Computed values

| formula | symmetry | method | result | experiment |
|---|---|---|---|---|
| SrPbP2Se6 | #2 | r2SCAN+rVV10 | formation energy -0.78 eV/atom | - |
| cuprite-type Ag2O | - | HSE06 | calculated least direct gap 1.17 eV | band gap = 1.2 eV (300 K) |